DFT results

| Formula | Space group | Theory | Enthalpy of formation [eV/atom] |
|---|---|---|---|
| AuTa₅C₄ | #194 | r²SCAN | -0.6 |
| NiNa₂N | #164 | r²SCAN | -0.2 |
| Ti₃Fe₈O₁₈ | #12 | HSE | -2.2 |
| Mn₃Er₂Si | #166 | r²SCAN | -0.3 |
| MgSrAsF | #129 | HSE | -2.2 |
| VSnPt₂Se₆ | #11 | r2SCAN+rVV10 | -0.6 |
| Mo₄CrO₁₅ | #8 | r2SCAN+rVV10 | -2.0 |
| YBC | #63 | r²SCAN | -0.6 |